First-principles data

PBE predicts that FeMnNi2 [I-4m2] has a V/N of 11.8 Å³/atom.
r2SCAN predicts that 3C-silicon carbide [F-43m] has a highest zone-center phonon frequency of the computed cell of 834.8 1/cm.
PBE predicts that Ga_Si in ordered Ge0.5Si0.5C [R3m] (on 1 of 7 sublattice sites) (remark: doubtful) has a ⟨d⟩ from the doped site to its 3 NNs of 2.063 Å.
PBE gives ordered Mg0.8Cd0.2O [R-3m] an a-axis length of 3.070 Å, a c of 38.16 Å, a mass per unit volume of 4.632 g cm⁻³, a nearest-neighbor distance averaged over all atoms of 2.157 Å and an average distance between Cd and its 6 nearest neighbours of 2.353 Å.
PBE0@PBE gives a (010) slab of AlAs3GaIn2P [Cm] (10.3 Å slab) an electron affinity of 3.69 eV.
TPSS gives Sn_Al (next to 8 Al and 4 Ti) in AlGaTi [I-4m2] (on 1 of 8 sublattice sites) (remark: doubtful: it includes the strain energy of another functional's geometry) a substitutional energy of 0.99 eV.
SevenNet-l3i5 (machine-learned potential) gives a (101) slab of AgO (silver(I,III) oxide) [P4_2/mmc] (5.6 Å slab) a specific surface energy of 0.34 J/m^2.
PBE+D3(BJ) gives an isolated sheet of LuS6V [Pm] (1 monolayer) (remark: doubtful) an electron work function of 4.66 eV.
PBE predicts that O6PbSrTi2 [Fm-3m] (remark: doubtful) has a reciprocal of the direction-averaged inverse hole effective mass of 1.415 mₑ.
PBEsol gives a neutral Nb vacancy in AlB2-type NbB2 [P6/mmm] (24-atom cell, Nb-rich) a formation energy E_f of 2.38 eV.
WC predicts that a (11-20) slab of ordered ZnSe0.4Te0.6 [R3m] (6.4 Å slab) has a valence band maximum below the vacuum level of 5.41 eV.
HSE06@PBE gives an isolated sheet of SSeW [P-3m1] (3-layer) (remark: doubtful) a valence band maximum below the vacuum level of 5.23 eV.
PBE predicts that Ba_Cs in Cs2MnTe2 [C2/c] (on 1 of 12 sublattice sites) (remark: doubtful) has a M_tot per cell of 0.004 Bohr magnetons and a maximum local spin moment of 4.104 Bohr magnetons.
HSE06 gives As_S (site 2 of 4) in ordered Mg0.25Zn0.75S [P3m1] (dopant: As, 6.25%) (remark: doubtful: a missing or small moment may come from starting with too little spin, or none) a M_tot per cell of 0.000 Bohr magnetons and a maximum local spin moment of 0.000 Bohr magnetons.
PET-OMAD-S (machine-learned potential) predicts that ordered Sn0.5Ge2.5N4 [Pm] has an arithmetic mean of the Voigt and Reuss shear moduli of 50.89 GPa, an E_VRH of 135.7 GPa, a highest zone-center phonon frequency of the computed cell of 902.3 1/cm and an alloy formation enthalpy from the P63/m parent compounds Sn3N4 and Ge3N4 of 36.39 meV per atom.
SCAN gives Nb substituting for Mo in a sheet of MoSe2 (14.3% Nb) an electron work function of 5.57 eV.
LDA predicts that Sc substituting for Ti in C15 TiCo2 [Fd-3m] (25% Sc) has an average DOS within approximately ±0.4 eV of the Fermi level of 1.282 states/eV per atom.
PBEsol gives V_Pd^{0} in Ag3Pd [Pm-3m] (cell size N_atoms = 32) an average DOS within approximately ±0.4 eV of the Fermi level of 0.282 states/eV per atom.
optB88-vdW predicts that an isolated sheet of Bi3SbSeTe5 [Cm] (2-layer) has a calculated energy band gap of 0.53 eV.
r2SCAN predicts that an isolated sheet of MoSSe [P-3m1] (3-layer) (remark: doubtful) has a valence band maximum below the vacuum level of 4.77 eV.
PBEsol gives Ni substituting for Fe in Bi2RuFeO6 [R3] (1 in 4) (remark: not the ground state) an average DOS within approximately ±0.4 eV of the Fermi level of 0.612 states/eV per atom, a spin polarization near EF of 9.36 %, a M_tot per cell of 11.82 Bohr magnetons and a maximum local spin moment of 3.345 Bohr magnetons.
GFN1-xTB (tight binding) gives Sn4Ge9Si3 [P3m1] an elastic stiffness constant C44 of 21.91 GPa, a Poisson's ratio (Voigt–Reuss–Hill average) of 0.336 and a Vickers hardness HV from an empirical formula of 3.531 GPa.
GW (G0W0 from PBEsol) gives vacancy-ordered double perovskite Rb2PdCl6 [Fm-3m] a calculated energy band gap of 3.32 eV.
HSE06@PBE predicts that a (0001) slab of GaP (gallium(III) phosphide) [R-3m] (6.4 Å slab) has an electron affinity of 2.81 eV. Measurements on GaP (cubic, F-43m) find an electron affinity of 3.8 eV.